{"formula": "NbVMo3", "sg": "Cmcm", "case": "(001)-oriented surface, d_slab = 8.8 Å", "xc": "HSE06", "electronic DOS in a window of about ±0.2 eV centered on the Fermi energy [states/eV per atom]": 0.549}